DFT results

SnPt3 [Fm-3m] was studied in r2SCAN meta-GGA (remark: doubtful: the cell is unstable against strain in DFT), where its elastic constant C11 equals 189.2 GPa, its elastic constant C12 equals 225.8 GPa and its elastic constant C44 equals 69.13 GPa.
CBrAs [R3m] was studied in MACE-MPA-0+D3(BJ) (machine-learned potential), where its elastic constant C11 equals 6.78 GPa, its elastic constant C12 equals 5.35 GPa, its elastic constant C13 equals 3.56 GPa, its elastic constant C33 equals 57.03 GPa and its elastic constant C44 equals -0.36 GPa.